Computed values

LAK on r2SCAN geometries gives an O atom (bonded to 2 In, 1 Ga and 1 Zn; 3.85 Å from the defect) at interstitial H (charge +1; as a hydroxyl; nearest metals Zn at 2.3 Å, Zn at 2.4 Å, Zn at 2.5 Å, In at 2.5 Å and In at 2.7 Å) in amorphous InGaZnO₄ (a-InGaZnO₄) (remark: such values missed their lab check; a learned potential made the glass) a C_Q(¹⁷O) of -1.60 MHz.